DFT results

[RPBE] hydrogen diffusion in bulk face-centered cubic iridium (remark: the same calculation in r2SCAN missed its lab check): migration barrier of the interstitial H = 0.31 eV
[PBEsol] H grain-boundary diffusion in fcc Au along the Σ5 (210)[001] symmetric tilt boundary (remark: the same calculation in r2SCAN missed its lab check): migration barrier of the interstitial H (along [001]) = 0.15 eV, migration barrier of the interstitial H (along [1-20]) = 0.18 eV
[r²SCAN] grain-boundary diffusion of H along the (10-13)[1-210] symmetric tilt boundary of hcp Ru (remark: this method missed its lab check): migration barrier of the interstitial H (along [1-210]) = 0.36 eV, migration barrier of the interstitial H (along [30-3-2]) = 0.91 eV
[r²SCAN] H diffusion along the Σ5 (210)[001] symmetric tilt grain boundary in bcc Nb (remark: this method missed its lab check): migration barrier of the interstitial H (along [001]) = 0.19 eV, migration barrier of the interstitial H (along [1-20]) = 0.27 eV
[PBEsol] H diffusion along the coincidence interface of Ru(0001) with N-terminated wurtzite AlN(000-1), matched at 4:3 surface cells, rotated by 30°, AlN strained by 0.5% and 0.5% (remark: the same calculation in r2SCAN missed its lab check; an idealized interface): migration barrier of the interstitial H (along [2-1-10]) = 0.53 eV, migration barrier of the interstitial H (along [01-10]) = 0.53 eV